Computed values

InAl4As3Sb2 in Imm2 | hybrid DFT (HSE06) | E_form: -0.42 eV/atom
CaNi2Ga in P6_3/mmc | DFT (r2SCAN) | density of states within about 0.4 eV of the Fermi energy: 0.592 states/eV per atom
LuScO3(100) in Pnma, 5.6-Å-thick slab | HSE12 | electron affinity: 2.24 eV
Pd2AgGa(110) in P4/mmm, 6.2-Å-thick slab | DFT (PBEsol) | WF: 4.62 eV
GaAl3N2P2 in Cm | PET-OMAD-S (machine-learned potential) | E_form: -0.62 eV/atom
RbKSe5(010) in Cm, 12.6-Å-thick slab | DFT (r2SCAN) | electron affinity: 3.45 eV
Pd3CuZn(110) in Cmcm, 7.9-Å-thick slab | DFT (r2SCAN) | WF: 4.65 eV
Ca3Pt2Au in Cmmm, (100) surface, 4.9 Å film | v2-sregTM (remark: doubtful) | WF: 2.84 eV
CaBi2O4(010) in Fdd2, 6.0-Å-thick slab | SOGGA | electron affinity: 2.79 eV
Ti4AlGeN2 in P-6m2 | DFT (PBEsol) | elastic modulus C33: 316.9 GPa | elastic modulus C44: 136.7 GPa | ν_VRH: 0.229 | polycrystalline longitudinal sound velocity: 7.926 km s⁻¹ | vt (polycrystal): 4.700 km s⁻¹ | θD from the mean sound velocity: 665.0 K
V2CoPd in P4/mmm, (110) surface, 7.4 Å film | WC (remark: doubtful: it includes the strain energy of another functional's geometry) | specific surface energy: 2.66 J m⁻²
MgPb4S4Se in C2/m, (010) surface, 8.2 Å film | DFT (PBEsol) | electron affinity: 3.51 eV
SrMg2Ag2Sn2 in R-3m, neutral Sn_i, 28-atom supercell | optB88-vdW | density of states within about 0.4 eV of the Fermi energy: 0.267 states/eV per atom
V10Mn in C2/m, (100) surface, 13.7 Å film | DFT (r2SCAN) | computed energy band gap: 0.00 eV
Nb5S2 in I4/mmm | r2SCAN+rVV10 | density of states within about 0.2 eV of the Fermi energy: 0.630 states/eV per atom
In2Al2AsSb3(11-20) in P3m1, 8.8-Å-thick slab | EV93 | electron affinity: 3.32 eV
Cu4Sn3Bi in Pmm2, Pb substituting for Bi, 1 in 4 | N12 | density of states within about 0.4 eV of the Fermi energy: 0.351 states/eV per atom
BaScP2O8 in P-3m1, Se_P, 1/6 substitution | DFT (r2SCAN) | density of states within about 0.4 eV of the Fermi energy: 0.582 states/eV per atom
Sc2HfIn3 in P4/mmm, (101) surface, 6.1 Å film | HSE12s | computed energy band gap: 0.00 eV
V5Si3 in I4/mcm, (101) surface, 6.3 Å film | DFT (PBEsol) | WF: 4.20 eV
CaAuZn3 in C2/c | DFT (r2SCAN) | unit-cell edge length a: 5.781 angstrom | unit-cell parameter b: 11.48 angstrom | c-axis lattice parameter: 5.771 angstrom
ordered Hf0.25Ti0.75Au in Fmm2 | PBEsol+DMFT | maximum long-time d-shell magnetic moment in the paramagnetic phase: 0.703 μ_B | maximum equal-time d-shell moment: 1.769 μ_B | quasiparticle mass renormalization: 1.674
Sc2GeSe4 in R3m | r2SCAN+rVV10 | unit-cell edge length a: 3.808 angstrom | c-axis lattice parameter: 40.72 angstrom
Ca4La in R-3m | PET-OMat-S (machine-learned potential) | K0: 18 GPa
β-GaSe | r2SCAN+D3(BJ) | unit-cell edge length a: 3.756 angstrom | c-axis lattice parameter: 16.11 angstrom; vs experiment: a = 3.755 Å (β (GaS type), β assignment uncertain)
Sc4TiAs5, (100)-oriented slab, around 8 Å thick, {310} surface in the parent cubic setting, substitutional Lu on the outermost Sc sites | hybrid DFT (HSE06) | WF: 3.85 eV
Tl4SSe in C2/m, (010) surface, 6.5 Å film | hybrid DFT (HSE06) | computed minimum direct band gap: 1.160 eV
ScFe4Ga4Al4 in I4/mmm, Tl substituting for Al, 6.25% Tl | DFT (PBEsol) | unit-cell edge length a: 8.509 angstrom | c-axis lattice parameter: 5.015 angstrom | average distance from the dopant site to its 12 nearest neighbors: 2.796 angstrom | relative variation of the volume per atom: 1.368 %
Nb6Ta3Mo2Ti in Immm | MACE-MPA-0 (machine-learned potential) | K0: 184 GPa
AgInSnTe4 in I-4, Nb_Sn, 1/5 substitution | DFT (PBEsol) | energy of substitution: 0.86 eV
Rh4PdAl5 in P4/mmm, (110) surface, 8.3 Å film | DFT (r2SCAN) | density of states within about 0.2 eV of the Fermi energy: 0.454 states/eV per atom
SnGe3STe3 in Pm | SG4 | computed energy band gap: 0.00 eV